Computed values

1. HfReSi (P-62m): r2SCAN, with independent particles Im(ñ) of the film at 193 nm 2.06, n_film(193 nm) 1.98, thickness needed to block 193 nm light to OD 3 51 nm
2. Bi1 Br1 Cd1 O2 (Pnma, No. 62): r2SCAN with the gap of HSE06, with independent particles Im(ñ) of the film at 193 nm 1.47, n_film(193 nm) 2.47
3. H5 Lu1 Ni1 Sr1 (P21/m, No. 11): r2SCAN with the gap of HSE06, with independent particles Im(ñ) of the film at 193 nm 1.13, n_film(193 nm) 2.34
4. Ga1 O4 V1 (P-1, No. 2): r2SCAN with the gap of HSE06, with independent particles Im(ñ) of the film at 193 nm 1.13, n_film(193 nm) 2.24
5. Be3 Ir1 Mn2 (P63/mmc, No. 194): r2SCAN, with independent particles Im(ñ) of the film at 193 nm 1.92, n_film(193 nm) 1.08, thickness needed to block 193 nm light to OD 3 58 nm
6. chalcopyrite AgAlSe2: r2SCAN+rVV10 with the gap of HSE06, with independent particles Im(ñ) of the film at 193 nm 1.55, n_film(193 nm) 2.40
7. BiPtO (P4/nmm): r2SCAN, with independent particles Im(ñ) of the film at 193 nm 1.78, n_film(193 nm) 1.55, thickness needed to block 193 nm light to OD 3 61 nm
8. CaRe4Si2 (Cmmm): r2SCAN, with independent particles Im(ñ) of the film at 193 nm 2.41, n_film(193 nm) 1.72, thickness needed to block 193 nm light to OD 3 44 nm
9. Nb2 O6 V1 (P42/mnm, No. 136): r2SCAN+U with the gap of HSE06, with independent particles Im(ñ) of the film at 193 nm 1.51, n_film(193 nm) 2.02
10. Ba3 Cl1 Ga1 S4 (Pnma, No. 62): r2SCAN with the gap of HSE06, with independent particles Im(ñ) of the film at 193 nm 1.31, n_film(193 nm) 2.59
11. N2 Ni1 W1 (P63/mmc, No. 194): r2SCAN, with independent particles Im(ñ) of the film at 193 nm 2.09, n_film(193 nm) 2.48, thickness needed to block 193 nm light to OD 3 49 nm
12. Cl2 N3 Zr4 (P-3m1, No. 164): r2SCAN+D4, with independent particles Im(ñ) of the film at 193 nm 1.03, n_film(193 nm) 2.23
13. HfIr6InB (P4/nmm): r2SCAN, with independent particles Im(ñ) of the film at 193 nm 2.13, n_film(193 nm) 1.95, thickness needed to block 193 nm light to OD 3 50 nm
14. Al2 Co2 Si1 (P-3m1, No. 164): r2SCAN, with independent particles Im(ñ) of the film at 193 nm 2.44, n_film(193 nm) 1.74, thickness needed to block 193 nm light to OD 3 44 nm
15. Ga1 Mn1 N2 (Pna21, No. 33): r2SCAN with the gap of HSE06, with independent particles Im(ñ) of the film at 193 nm 1.36, n_film(193 nm) 2.29
16. Hf1 O3 Pb1 (R-3, No. 148): r2SCAN with the gap of HSE06, with independent particles Im(ñ) of the film at 193 nm 1.22, n_film(193 nm) 2.20
17. Ba3 Ge2 N6 Sr2 (C2/c, No. 15): r2SCAN with the gap of HSE06, with independent particles Im(ñ) of the film at 193 nm 1.26, n_film(193 nm) 2.32
18. Se7 Sn5 (C2/m, No. 12): r2SCAN, with independent particles Im(ñ) of the film at 193 nm 1.99, n_film(193 nm) 1.16, thickness needed to block 193 nm light to OD 3 56 nm
19. In5Sn2Bi5 (C2/m): r2SCAN+rVV10, with independent particles Im(ñ) of the film at 193 nm 1.95, n_film(193 nm) 0.36
20. Al3 Nb1 O20 Ta2 Ti4 (Cm, No. 8): r2SCAN with the gap of HSE06, with independent particles Im(ñ) of the film at 193 nm 1.14, n_film(193 nm) 2.19
21. Gd1 K2 S4 Sc1 (P2/m, No. 10): r2SCAN with the gap of HSE06, with independent particles Im(ñ) of the film at 193 nm 1.13, n_film(193 nm) 2.17
22. CoN (F-43m): r2SCAN, with independent particles Im(ñ) of the film at 193 nm 1.47, n_film(193 nm) 1.17
23. In1 Ir2 Pt4 Sn1 (P4/mmm, No. 123): r2SCAN, with independent particles Im(ñ) of the film at 193 nm 1.73, n_film(193 nm) 1.91, thickness needed to block 193 nm light to OD 3 62 nm
24. Ge1 Re2 Si1 (P-6m2, No. 187): r2SCAN, with independent particles Im(ñ) of the film at 193 nm 2.41, n_film(193 nm) 2.60, thickness needed to block 193 nm light to OD 3 42 nm